Computed values

Si: silicon with 2 O and 1 H added, in charge state −1, structure 3dafbf
functional: PBEsol
energy from the start: -0.42 eV